DFT results

formula  space group  system  functional  remark  isotropic ²⁹Si hyperfine coupling a [MHz]  axial ²⁹Si hyperfine coupling b (A∥ = a + 2b) [MHz]
3C-SiC  -  Hᵢ–C_Si, 3C polytype, charge 0, spin 1/2, about C3v symmetry, nucleus: Si with 4 C at 1.87 to 1.95 Å, 3.06 Å from the atom with the most spin, mean of 6 alike  PBEsol on HSE06 geometries  the isotropic part lacks core polarization  -7.11  -1.61
diamond cubic Si  Fd-3m  W on Si's site, charge -1, spin 1/2, about D2d symmetry, nucleus: Si with 4 Si at 2.35 to 2.36 Å, 5.95 Å from the atom with the most spin, mean of 4 alike  PBEsol on HSE06 geometries  the isotropic part lacks core polarization  -2.23  -0.62
zircon (ZrSiO₄)  -  point defect F_O, charge 0, spin 1/2, about Cs symmetry, nucleus: Si with 4 O at 1.63 to 1.64 Å, 3.65 Å from the atom with the most spin  PBEsol on HSE06 geometries  this charge is never the stable one; the isotropic part lacks core polarization  -15.9  -0.41
zincblende SiGe  #216  point defect Nb_Si, an ordered alloy, charge -1, spin 1, about Td symmetry, nucleus: Si with 4 Ge at 2.40 Å, 6.79 Å from the atom with the most spin, mean of 12 alike, the lower in isotropic coupling's size of 2 such  DD-PBE0 on HSE06 geometries  the isotropic part lacks core polarization  -0.95  -0.04
beta-Si₃N₄  -  Ti_Si–Si_N, charge +3, spin 1, on the N site with 3 Si at a mean 1.74 Å, about Cs symmetry, nucleus: Si with 4 N at 1.70 to 1.79 Å, 3.13 Å from the atom with the most spin, mean of 2 alike  PBEsol on HSE06 geometries  the isotropic part lacks core polarization  -2.53  -0.43
α-quartz SiO2  P3221  Mg on Si's site next to interstitial Li, charge +1, spin 1, about C2 symmetry, nucleus: Si with 4 O at 1.60 to 1.64 Å, 3.3 Å from the atom with the most spin, mean of 2 alike  HSE06  the ground state is unsure; the isotropic part lacks core polarization  0.60  -0.26